Calculated properties

The (0001) surface plane of Rh$_2$Bi$_3$ [#194] (sites: 1) was studied in RPA, on RPBE's structures, where its OOH adsorption energy E$_{ads}$ calculated within the random-phase approximation (RPA) equals 3.89 eV.